Calculated properties

Crystal; Space group; System; Theory; Result
Zn3Rh4La2; Cmce, No. 64; -; DFT (r2SCAN); K0 116 GPa
Ga2Ir; Fm-3m, No. 225; -; DFT (r2SCAN); K0 153 GPa
Pd2LiSb2; P-6m2, No. 187; -; DFT (r2SCAN); "shear modulus G 23 GPa; E 64 GPa"
Sr2MgGe2O7; P-421m; -; derived from HSE06, and from the study of doping limits (r2SCAN, against HSE06's band edges); separation of the n-type and p-type Fermi-level pinning energies 3.11 eV
Sr2Ag2Al; Immm; (100) surface; DFT (r2SCAN); adsorption energy of the undissociated NH3 molecule with the r²SCAN meta-GGA -0.71 eV
Ag3AsO4; P-43n, No. 218; neutral missing oxygen atom, O-rich regime; hybrid DFT (HSE06); formation enthalpy 1.80 eV
Ru3Si(102) surface; P4/mmm, No. 123; -; DFT (r2SCAN); r²SCAN adsorption energy of H -0.752 eV
Ni5YSi3; Pnma, No. 62; -; DFT (r2SCAN); ΔEf -0.71 eV atom⁻¹